Computed values

| Compound | Symmetry | Case | Method | Surface energy σ [J/m2] |
|---|---|---|---|---|
| Zr4CrCo3As4 | #6 | (001) surface | DFT-PBEsol | 2.07 |
| Mn2ZnSn | #63 | (221) surface | r2SCAN+rVV10 | 1.15 |